Formula	Space group	Functional	Remark	Result
Ca6Te2S3Se	C2, no. 5	PET-OMat-S (machine-learned potential)	-	isotropic shear modulus μ (Hill approximation) 30.67 GPa; Young's modulus (Voigt–Reuss–Hill average) 75.47 GPa; ν_VRH 0.230; longitudinal wave speed c_L in a polycrystal 5.044 km/s; aggregate shear-wave velocity V_S 2.986 km/s; Debye temperature derived from elastic moduli 328.3 K
strontium indium oxide (Sr2In2O5)	C2/m, no. 12	GGA-PBEsol	-	isotropic shear modulus μ (Hill approximation) 48.96 GPa; Young's modulus (Voigt–Reuss–Hill average) 129.5 GPa; ν_VRH 0.323; longitudinal wave speed c_L in a polycrystal 5.537 km/s; aggregate shear-wave velocity V_S 2.834 km/s
rock salt ScP	Fm-3m, no. 225	GGA-PBEsol	-	isotropic shear modulus μ (Hill approximation) 66.73 GPa; Young's modulus (Voigt–Reuss–Hill average) 165.0 GPa; C11 240.4 GPa; C12 36.18 GPa; C44 49.86 GPa; highest Γ-point phonon frequency of the simulation cell 331.5 1/cm
BaCaIn2Al2Te8	P422	MACE-MPA-0 (machine-learned potential)	-	isotropic shear modulus μ (Hill approximation) 12.74 GPa; Young's modulus (Voigt–Reuss–Hill average) 31.52 GPa; highest Γ-point phonon frequency of the simulation cell 286.2 1/cm; ΔE_mix vs. P4/nbm BaInAlTe4 and P4/nbm CaInAlTe4 4.503 meV per atom; ν_VRH 0.237; longitudinal wave speed c_L in a polycrystal 2.783 km/s
ordered In0.2Ga0.4Al0.4Sb	I-4m2, no. 119	GGA-PBEsol	-	isotropic shear modulus μ (Hill approximation) 27.71 GPa; Young's modulus (Voigt–Reuss–Hill average) 70.26 GPa; C11 92.69 GPa; C12 20.99 GPa; C13 37.79 GPa
intermetallic MgCuAl	P-62m, no. 189	PET-OMat-S (machine-learned potential)	-	isotropic shear modulus μ (Hill approximation) 31.29 GPa; Young's modulus (Voigt–Reuss–Hill average) 82.54 GPa; C11 113.1 GPa; C12 60.01 GPa; C13 56.92 GPa; C33 110.7 GPa
titanium nitride (Ti3N4)	C2/m, no. 12	MACE-MPA-0 (machine-learned potential)	-	isotropic shear modulus μ (Hill approximation) 136.7 GPa; Young's modulus (Voigt–Reuss–Hill average) 335.8 GPa; ν_VRH 0.228; longitudinal wave speed c_L in a polycrystal 9.396 km/s; aggregate shear-wave velocity V_S 5.575 km/s; Debye temperature derived from elastic moduli 832.4 K
Ga2InAs2Sb	P3m1, no. 156	GGA-PBEsol	-	isotropic shear modulus μ (Hill approximation) 29.60 GPa; Young's modulus (Voigt–Reuss–Hill average) 75.34 GPa; C11 96.76 GPa; C12 34.49 GPa; C13 29.59 GPa; C33 116.9 GPa
intermetallic WPd4	I4/mmm, no. 139	HSE	-	isotropic shear modulus μ (Hill approximation) 80.68 GPa; Young's modulus (Voigt–Reuss–Hill average) 213.7 GPa; C11 359.1 GPa; C12 101.4 GPa; C13 158.5 GPa; C33 269.8 GPa
In3Ga2Al2As7	I-4m2	PET-OMAD-S (machine-learned potential)	-	isotropic shear modulus μ (Hill approximation) 29.74 GPa; Young's modulus (Voigt–Reuss–Hill average) 76.47 GPa; C11 107.0 GPa; C12 25.55 GPa; C13 46.21 GPa; C33 85.57 GPa
HfGeSe	P4/nmm	GGA-PBEsol	-	isotropic shear modulus μ (Hill approximation) 80.57 GPa; Young's modulus (Voigt–Reuss–Hill average) 198.6 GPa; C11 210.6 GPa; C12 82.75 GPa; C13 78.35 GPa; C33 213.5 GPa
CsNaZrF6	P312	PET-MAD-S 1.6 (machine-learned potential)	-	isotropic shear modulus μ (Hill approximation) 8.35 GPa; Young's modulus (Voigt–Reuss–Hill average) 22.31 GPa; ν_VRH 0.336; longitudinal wave speed c_L in a polycrystal 3.236 km/s; aggregate shear-wave velocity V_S 1.609 km/s; Debye temperature derived from elastic moduli 195.9 K
intermetallic TaNb6Au	Pm-3, no. 200	GGA-PBEsol	-	isotropic shear modulus μ (Hill approximation) 70.01 GPa; Young's modulus (Voigt–Reuss–Hill average) 187.6 GPa; C11 309.0 GPa; C12 138.2 GPa; C44 61.28 GPa; ν_VRH 0.340
Al4In2N3Sb3	P3m1, no. 156	MACE-MPA-0 (machine-learned potential)	doubtful: it relaxed to a cell whose proportions differ from the given one's by over 8%	isotropic shear modulus μ (Hill approximation) 15.48 GPa; Young's modulus (Voigt–Reuss–Hill average) 42.67 GPa; C11 63.94 GPa; C12 42.54 GPa; C13 58.02 GPa; C33 129.6 GPa
AlNO4	I-4, no. 82	r²SCAN	-	isotropic shear modulus μ (Hill approximation) 30.66 GPa; Young's modulus (Voigt–Reuss–Hill average) 78.04 GPa; C11 110.0 GPa; C12 11.88 GPa; C13 48.89 GPa
FeBi2	I4/mcm	HSE	doubtful	isotropic shear modulus μ (Hill approximation) 16.60 GPa; Young's modulus (Voigt–Reuss–Hill average) 45.43 GPa; C11 79.81 GPa; C12 39.27 GPa; C13 46.46 GPa; C33 97.55 GPa
Ca4SeSF4	C2/m, no. 12	GGA-PBEsol	-	isotropic shear modulus μ (Hill approximation) 38.75 GPa; Young's modulus (Voigt–Reuss–Hill average) 97.71 GPa; highest Γ-point phonon frequency of the simulation cell 319.0 1/cm; ΔE_mix vs. P-3m1 Ca2SF2 and P-3m1 Ca2SeF2 4.063 meV per atom; ν_VRH 0.261; longitudinal wave speed c_L in a polycrystal 6.021 km/s
Ca3Sn2PbSe6	C2/m	GGA-PBEsol	-	isotropic shear modulus μ (Hill approximation) 29.63 GPa; Young's modulus (Voigt–Reuss–Hill average) 75.11 GPa; ν_VRH 0.267; longitudinal wave speed c_L in a polycrystal 4.132 km/s; aggregate shear-wave velocity V_S 2.329 km/s; Debye temperature derived from elastic moduli 259.4 K
silver gallium oxide (AgGaO2)	C2/m, no. 12	GGA-PBEsol	-	isotropic shear modulus μ (Hill approximation) 48.90 GPa; Young's modulus (Voigt–Reuss–Hill average) 132.8 GPa; highest Γ-point phonon frequency of the simulation cell 652.6 1/cm; ν_VRH 0.358; longitudinal wave speed c_L in a polycrystal 5.505 km/s; aggregate shear-wave velocity V_S 2.589 km/s
Ti2MnB2	Cmmm	SevenNet-0 (machine-learned potential)	-	isotropic shear modulus μ (Hill approximation) 114.5 GPa; Young's modulus (Voigt–Reuss–Hill average) 300.5 GPa; ν_VRH 0.312; longitudinal wave speed c_L in a polycrystal 8.694 km/s; aggregate shear-wave velocity V_S 4.543 km/s; Debye temperature derived from elastic moduli 695.2 K
lanthanum ruthenium copper carbide (La2RuCuC)	P4/mmm, no. 123	SevenNet-0 (machine-learned potential)	-	isotropic shear modulus μ (Hill approximation) 13.92 GPa; Young's modulus (Voigt–Reuss–Hill average) 39.61 GPa; C11 121.2 GPa; C12 54.33 GPa; C13 46.47 GPa; C33 267.6 GPa
potassium zinc fluoride (K3ZnF6)	P-1, no. 2	PET-MAD-S 1.6 (machine-learned potential)	-	isotropic shear modulus μ (Hill approximation) 12.72 GPa; Young's modulus (Voigt–Reuss–Hill average) 34.56 GPa; ν_VRH 0.358; longitudinal wave speed c_L in a polycrystal 4.344 km/s; aggregate shear-wave velocity V_S 2.043 km/s; Debye temperature derived from elastic moduli 270.8 K
intermetallic HfNb2	Cmmm, no. 65	PET-MAD-S 1.6 (machine-learned potential)	-	isotropic shear modulus μ (Hill approximation) 24.96 GPa; Young's modulus (Voigt–Reuss–Hill average) 69.74 GPa; ν_VRH 0.397; longitudinal wave speed c_L in a polycrystal 3.759 km/s; aggregate shear-wave velocity V_S 1.552 km/s; Debye temperature derived from elastic moduli 194.4 K
ZrPt2Ni	P4/mmm	SevenNet-l3i5 (machine-learned potential)	-	isotropic shear modulus μ (Hill approximation) 61.79 GPa; Young's modulus (Voigt–Reuss–Hill average) 167.7 GPa; C11 259.2 GPa; C12 157.7 GPa; C13 162.0 GPa; C33 281.5 GPa
BaCaZnBi2	Cmc21	GGA-PBEsol	-	isotropic shear modulus μ (Hill approximation) 20.73 GPa; Young's modulus (Voigt–Reuss–Hill average) 51.97 GPa; ν_VRH 0.253; longitudinal wave speed c_L in a polycrystal 3.025 km/s; aggregate shear-wave velocity V_S 1.739 km/s; Debye temperature derived from elastic moduli 181.1 K
intermetallic Mn3Ni	Pm-3m, no. 221	PET-OMat-S (machine-learned potential)	-	isotropic shear modulus μ (Hill approximation) 90.60 GPa; Young's modulus (Voigt–Reuss–Hill average) 228.6 GPa; C11 220.6 GPa; C12 129.3 GPa; C44 142.9 GPa; ν_VRH 0.262
calcium vanadium iodide (Ca2VI6)	P-31m, no. 162	PET-OMat-S+D3(BJ) (machine-learned potential)	-	isotropic shear modulus μ (Hill approximation) 7.67 GPa; Young's modulus (Voigt–Reuss–Hill average) 19.62 GPa; C11 36.27 GPa; C12 9.89 GPa; C13 7.05 GPa; C33 19.58 GPa
La6Al2NO	Fm-3m	PET-OMAD-S (machine-learned potential)	-	isotropic shear modulus μ (Hill approximation) 27.18 GPa; Young's modulus (Voigt–Reuss–Hill average) 71.48 GPa; C11 121.9 GPa; C12 35.73 GPa; C44 19.79 GPa; ν_VRH 0.315
In3Cu3AuAg2Y3	Imm2, no. 44	PET-MAD-S 1.6 (machine-learned potential)	-	isotropic shear modulus μ (Hill approximation) 23.61 GPa; Young's modulus (Voigt–Reuss–Hill average) 64.30 GPa; highest Γ-point phonon frequency of the simulation cell 169.8 1/cm; ΔE_mix vs. F-43m YAgCuIn and F-43m YAuCuIn -2.300 meV per atom; ν_VRH 0.362; longitudinal wave speed c_L in a polycrystal 3.574 km/s
lithium iron chloride (LiFeCl6)	P-1, no. 2	PET-OMat-S (machine-learned potential)	-	isotropic shear modulus μ (Hill approximation) 5.68 GPa; Young's modulus (Voigt–Reuss–Hill average) 15.01 GPa; highest Γ-point phonon frequency of the simulation cell 324.1 1/cm; ν_VRH 0.321; longitudinal wave speed c_L in a polycrystal 2.911 km/s; aggregate shear-wave velocity V_S 1.494 km/s
Sc3Co6Cd2In	C2/m	PET-OMat-S (machine-learned potential)	-	isotropic shear modulus μ (Hill approximation) 51.66 GPa; Young's modulus (Voigt–Reuss–Hill average) 135.2 GPa; highest Γ-point phonon frequency of the simulation cell 252.2 1/cm; ν_VRH 0.309; longitudinal wave speed c_L in a polycrystal 4.938 km/s; aggregate shear-wave velocity V_S 2.596 km/s
zinc hafnium tin oxide (Zn4Hf3SnO12)	P-1, no. 2	GGA-PBEsol	-	isotropic shear modulus μ (Hill approximation) 85.29 GPa; Young's modulus (Voigt–Reuss–Hill average) 222.1 GPa; highest Γ-point phonon frequency of the simulation cell 736.5 1/cm; ν_VRH 0.302; longitudinal wave speed c_L in a polycrystal 6.042 km/s; aggregate shear-wave velocity V_S 3.218 km/s